| formula | symmetry | case | theory | average N–Zn bond length (4 bonds of the defect N, 64-site supercell, single k-point) [Å] |
|---|---|---|---|---|
| ZnTe | F-43m | substitutional N on the Te site, defect with full tetrahedral symmetry, q = -1 | RPBE at r2SCAN's lattice | 2.004 |